TaTiPtAl3 [#186]
functional: r2SCAN
formation energy per atom: -0.71 eV per atom